At the DFT (r2SCAN) level, Sr3NdMn2O8 (space group Amm2) shows a volume of 13 Å³/atom.